crystal & system & method & remark & binding energy E_b of the copper 2p3/2 level with respect to the Fermi energy after calibration to one experimental line [eV] & XPS chemical shift of Cu 2p3/2 from the substrate component [eV] \\
\hline
bare Cu(111) & surface Cu atom (bonded to 9 Cu, and to 2 Al of the adsorbate; 0.1 Å above the adsorbate-free surface's top heavy atom) beside reacted Al2Cl6 (split into Al2Cl5 (on Cu) and Cl (on Cu)), coverage 1.14 per nm² & RPBE ΔSCF on r2SCAN+rVV10 geometries & its lab check passed, but had no case like this; other products may be lower & 933.21 & 0.40 \\